DFT results

According to DFT-PBEsol, B6As5Sb in Pm (-3% (100) biaxial strain) has a volume of 13.6 Å³ per atom. According to BEEF-vdW, LaYSbBi in R3m (+2% axial strain in the [11-20] direction) has a density of states within about 0.2 eV of the Fermi energy of 0.147 states/eV per atom. At the TM level, FePt2Ni3 in Pmmm (at 4 gigapascals) shows a density of states within about 0.2 eV of the Fermi energy of 0.980 states/eV per atom, a spin polarization near the Fermi level of -52.50 % and a maximum spin magnetic moment on a single atom of 2.920 Bohr magnetons. According to DFT-PBEsol, La3Cr2N6 in I4/mmm (ferromagnetic configuration) has a volume of 13.0 Å³ per atom.